DFT results

BaZn2O3 (space group Immm)
functional: r²SCAN
hole polaron level above the VBM: 1.03 eV
self-trapping energy EST of a hole: 0.096 eV

Sn6SiO8 (space group P63mc)
functional: r²SCAN
hole polaron level above the VBM: 0.77 eV
self-trapping energy EST of a hole: 0.534 eV

NbO(AsO4) (space group P4/n)
functional: r²SCAN
hole polaron level above the VBM: 1.82 eV
self-trapping energy EST of a hole: 0.60 eV

TiSiO4 (space group F-43m)
functional: r²SCAN
hole polaron level above the VBM: 1.15 eV
self-trapping energy EST of a hole: 0.411 eV

Tl3(CO3)F (space group P6_3/m)
functional: r²SCAN+rVV10
hole polaron level above the VBM: 2.06 eV
self-trapping energy EST of a hole: 0.83 eV

RbMgBO3 (space group P2_13)
functional: r²SCAN
hole polaron level above the VBM: 2.81 eV
self-trapping energy EST of a hole: 1.027 eV

La3Ga5O12 (space group Ia-3d)
functional: r²SCAN
hole polaron level above the VBM: 1.47 eV
self-trapping energy EST of a hole: 0.42 eV
depth of the small hole polaron state localised on oxygen: 1.47 eV

Cs2GeCl6 (space group Fm-3m)
functional: r²SCAN+rVV10
hole polaron level above the VBM: 2.12 eV
self-trapping energy EST of a hole: 0.66 eV

Li3Zn2SbO6 (space group C2/m)
functional: r²SCAN
hole polaron level above the VBM: 1.74 eV
self-trapping energy EST of a hole: 0.66 eV

CaZnSe2 (space group P-4m2)
functional: r²SCAN+rVV10
hole polaron level above the VBM: 0.77 eV
self-trapping energy EST of a hole: 0.14 eV

LaGaTeO6 (space group P-31c)
functional: r²SCAN+rVV10
hole polaron level above the VBM: 1.99 eV
self-trapping energy EST of a hole: 0.711 eV

Rb2SeS (space group Cmcm)
functional: r²SCAN+rVV10
hole polaron level above the VBM: 0.61 eV
self-trapping energy EST of a hole: 0.201 eV